MgWO4 (I41/amd); PBE; E_form: -2.3 eV/atom [experiment: MgWO4 (P2/c): formation enthalpy -1516 kJ/mol, or -2.619 eV/atom (298 K)]
BeCd2HgS4 (Pmm2); WC; E_form: -0.6 eV/atom